Computed values

When MgZrCuAu [F-43m, no. 216] is calculated with r2SCAN meta-GGA, the shear modulus is 43.9 GPa, the Young's modulus is 117 GPa, the Poisson ratio is 0.34, the density is 8.95 g/cm³, the hydrostatic bulk modulus is 119 GPa and the universal anisotropy index is 1.1.
We ran r2SCAN meta-GGA on Sc3ZrRh4 [R-3m] and found that its shear modulus is 26.7 GPa, its Young's modulus is 75.9 GPa, its Poisson ratio is 0.42, its density is 7.83 g/cm³, its hydrostatic bulk modulus is 154 GPa and its universal anisotropy index is 5.3.
We ran r2SCAN meta-GGA on CaAg2Zn2 [I4/mmm, no. 139] and found that its shear modulus is 16.7 GPa, its Young's modulus is 46.2 GPa, its Poisson ratio is 0.38, its density is 6.41 g/cm³, its hydrostatic bulk modulus is 62.8 GPa and its universal anisotropy index is 1.7.
We ran r2SCAN meta-GGA on Ca2InRuO6 [C2/m, no. 12] and found that its shear modulus is 63.6 GPa, its Young's modulus is 169 GPa, its Poisson ratio is 0.33, its density is 5.30 g/cm³, its hydrostatic bulk modulus is 163 GPa and its universal anisotropy index is 0.68.
When Sc4Pd2CuAl [R-3m] is calculated with r2SCAN meta-GGA, the shear modulus is 39.7 GPa, the Young's modulus is 106 GPa, the Poisson ratio is 0.33, the density is 5.54 g/cm³, the hydrostatic bulk modulus is 103 GPa and the universal anisotropy index is 0.30.
When V2S3 (phase not stated) is measured, the density is 4.7 g/cm³ (288 to 298 K). When V2S3 [P2_1/c, no. 14] is calculated with r2SCAN meta-GGA, the shear modulus is 51.5 GPa, the Young's modulus is 124 GPa, the Poisson ratio is 0.20, the density is 3.82 g/cm³, the hydrostatic bulk modulus is 69.6 GPa and the universal anisotropy index is 0.14.
When Sc3Ru2Au [P4/mmm, no. 123] is calculated with r2SCAN meta-GGA, the shear modulus is 61.7 GPa, the Young's modulus is 161 GPa, the Poisson ratio is 0.31, the density is 8.58 g/cm³, the hydrostatic bulk modulus is 139 GPa and the universal anisotropy index is 0.17.
When Pt4CuZn3 [I4/mmm, no. 139] is calculated with r2SCAN meta-GGA, the shear modulus is 66.0 GPa, the Young's modulus is 178 GPa, the Poisson ratio is 0.35, the density is 15.5 g/cm³, the hydrostatic bulk modulus is 199 GPa and the universal anisotropy index is 1.4.